Computed values

compound & space group & functional & computed band gap [eV] \\
\hline
tetragonal YScSbAsO₈ & I-4m2, No. 119 & HISS & 5.71 \\